First-principles data

At the r²SCAN+U level, MnGeO₃ ilmenite(101̄1) surface (terminated by O over Ge) shows a surface energy of 1.23 J/m2.

At the r²SCAN with HSE06 band edges level, a tungsten-for-rhenium substitution (W(Re)) in Li₅ReO₆ (space group C2/m, no. 12) shows an emission width at 300 K (electron capture at charge 0) of 0.72 eV.

According to r²SCAN with HSE06 band edges, a lithium-for-cadmium substitution (Li(Cd)) in MgCd₃O₄ (space group P4̄3m, no. 215) has a transition level above valence band (0/-1) of 0.61 eV and a transition level below conduction band (0/-1) of 1.22 eV.

At the r²SCAN+rVV10 level, a neutral Mn vacancy in K2Mn2C12O12·2H2O (space group P21/c) (Mn-rich) shows a unrelaxed formation energy of 5.85 eV and a change of net moment of 3 μB.

According to HSE, a boron-for-magnesium substitution adjacent to a lithium-for-magnesium substitution (B(Mg)–Li(Mg)) in periclase (MgO) has a transition level above valence band (+1/0) of 0.26 eV, a transition level below conduction band (+1/0) of 6.28 eV, a transition level above valence band (0/-1) of 6.37 eV and a transition level below conduction band (0/-1) of 0.17 eV.

At the r²SCAN level, a tantalum-for-tin substitution adjacent to a vacant tin site (Ta(Sn)–Vac(Sn)) in rutile SnO₂ (remark: Ta_Sn–v_Sn can rearrange into a lower defect; v_Sn can rearrange into a lower defect) shows a binding energy (positive if they attract) (Ta_Sn(+1) + v_Sn(-3) → Ta_Sn–v_Sn(-2)) of 2.66 eV.

According to PBE0, a lithium-for-aluminum substitution adjacent to a silicon-for-aluminum substitution (Li(Al)–Si(Al)) in 2H-AlN has a binding energy (positive if they attract) (Li_Al(0) + Si_Al(+1) → Li_Al–Si_Al(+1)) of 0.36 eV, a binding energy (positive if they attract) (Li_Al(-1) + Si_Al(+1) → Li_Al–Si_Al(0)) of 0.80 eV and a binding energy (positive if they attract) (Li_Al(-2) + Si_Al(+1) → Li_Al–Si_Al(-1)) of 1.26 eV.

According to HSE, argon interstitial migration in HfZrO₄ (ordered ferroelectric, neutral charge state) (remark: r2SCAN's barrier changed by -0.35 eV from the smaller supercell to the larger, so it may not be converged in the cell's size; r2SCAN's value in the smaller cell, where this and the later corrections are taken, differs from the larger cell's by 0.34 eV; this method missed its lab check) has a migration barrier (along [0 0 1]) of 1.52 eV.

At the PBE0 level, C on Al's site next to C on O's site in alpha-Al2O3 (space group R-3c) (remark: the host may rearrange around C_Al–C_O(+7); C_Al–C_O(+7) may not be converged; C_O(+6) may not be converged; a level of C_Al–C_O may be missing) shows a binding energy (positive if they attract) (C_Al(+1) + C_O(+6) → C_Al–C_O(+7)) of 0.70 eV.

According to r²SCAN with HSE06 band edges, a tantalum antisite on the magnesium site (Ta(Mg)) in corundum-type Mg₄Ta₂O₉ (space group P3̄c1, no. 165) (Wyckoff 4d, x = 1/3, y = 2/3, z = 0.31) has a zero phonon line (hole capture at charge +2) of 4.10 eV, a relaxation energy (hole capture at charge +2) of 1.24 eV, a mean phonon energy (hole capture at charge +2) of 68 meV, a lower bound on the Huang Rhys factor (hole capture at charge +2) of 18.1, a classical barrier to nonradiative capture (hole capture at charge +2) of 1.65 eV and an emission peak if radiative (hole capture at charge +2) of 2.86 eV.

According to r²SCAN with HSE06 band edges, a europium-for-silver substitution (Eu(Ag)) in orthorhombic AgGaS₂ (remark: further charges may be stable) has a unpaired electrons (charge +1) of 7.

At the HSE level, potassium interstitial migration in ZrO₂ (monoclinic, 1+ charge state) (remark: this method missed its lab check) shows a migration barrier (along [0 1 0]) of 1.99 eV.